DFT results

At the HSE06 level, BaPbTi3O8 (Cm) (remark: doubtful: the cell and its end members may not have kept one structure) shows an E<sub>mix</sub> (ref. Pb<sub>2</sub>Ti<sub>3</sub>O<sub>8</sub> and Ba<sub>2</sub>Ti<sub>3</sub>O<sub>8</sub>, both C2/m) of -13.35 meV per atom.